First-principles data

We ran r²SCAN on an In atom (bonded to 5 O; 3.73 Å from the defect) at an O vacancy holding one H (charge -1; as H on metal; the missing O was bonded to 2 In, 1 Ga and 1 Zn; nearest metals Zn at 2.1 Å, Ga at 2.2 Å, In at 2.6 Å, Ga at 3.2 Å and In at 3.2 Å) in reduced-density amorphous InGaZnO4 (ρ = 4.75 g cm⁻³) (remark: such values missed their lab check, which had only other elements; a learned potential made the glass; it may ionize in a larger cell; metals trap two of the electrons, and in HSE06 such forms are almost never as stable as charge +1; includes a lasting rearrangement of the glass) and found that its quadrupole coupling C_Q of ¹¹⁵In is 183 MHz and its field-gradient asymmetry η is 0.78.